strontium magnesium fluoride (Cmc21, #36) | DFT (r2SCAN) (remark: signs depend on the cell's orientation) | electronic contribution to the electro-optic coefficient r42: -0.01 pm/V | electronic contribution to the electro-optic coefficient r13: 0.02 pm/V | electronic contribution to the electro-optic coefficient r33: -0.05 pm/V | electronic contribution to the electro-optic coefficient r51: 0.02 pm/V | electronic contribution to the electro-optic coefficient r23: -0.01 pm/V
gadolinium chromate(V) (I4122, #98) | r2SCAN+U (remark: without LO-TO splitting) | highest optical phonon frequency at Γ: 884 cm⁻¹
copper zinc aluminum telluride (CuZn2AlTe4) (I-42m, #121) | DFT (r2SCAN) | refractive index n⊥ for polarisation normal to c: 2.870 | refractive index for light polarized along the c axis: 2.864
potassium palladium oxide (KPd2O3) (R-3m, #166) | DFT (r2SCAN) | strongest infrared line wavenumber: 550 cm⁻¹ | absolute infrared intensity of the most intense band: 996 km/mol | total integrated IR intensity: 2482 km/mol | ωLO,max: 599 cm⁻¹
Yb4Mg4Fe3H22 (P-43m), electrons | HSE06 with spin–orbit coupling | maximum S²σ/τ at 300 K for abs(S) ≥ 100 μV/K: 13 ×10¹⁰ W/(m K² s)
barium gallium selenide (BaGa2Se4) (I422, #97), at 600 K | r2SCAN+rVV10 | lattice thermal conductivity (κl) along [100]: 0.76 W m⁻¹ K⁻¹ | lattice thermal conductivity κl in the b direction: 0.76 W m⁻¹ K⁻¹ | κL along c: 2.5 W m⁻¹ K⁻¹
MgO6PtTe (P-31c, #163) | DFT (r2SCAN) | strongest infrared line wavenumber: 534 cm⁻¹ | absolute infrared intensity of the most intense band: 2919 km/mol | total integrated IR intensity: 5068 km/mol | ωLO,max: 706 cm⁻¹
BaFNSr (R3m, #160), at 300 K | DFT (r2SCAN) | 50% quantile of the κL-weighted phonon frequency distribution: 61 cm⁻¹ | 90% quantile of the κL-weighted phonon frequency distribution: 159 cm⁻¹
lanthanum silver selenide (LaAg3Se3) (R-3, #148) | r2SCAN with spin–orbit coupling | intrinsic a-axis thermopower at 900 K: -526 μV K⁻¹ | intrinsic c-axis thermopower at 900 K: -556 μV K⁻¹
yttrium palladium aluminum germanide (YPdAl4Ge2) (R-3m, #166) | DFT (r2SCAN) | energy of the highest-frequency phonon mode: 45 meV
AtCa2N (R-3m, #166) | DFT (r2SCAN) | ω_max: 456 cm⁻¹ | highest longitudinal-optic mode frequency at the Brillouin zone centre: 454 cm⁻¹ | phonon band centre: 188 cm⁻¹ | Debye temperature θD from the average phonon frequency: 362 K | largest phonon DOS gap: 6 cm⁻¹ | E_ZPE: 35.0 meV atom⁻¹
magnesium zinc oxide (MgZn7O8) (Cm, #8) | DFT (r2SCAN) | mean energy of the longitudinal polar phonons: 71 meV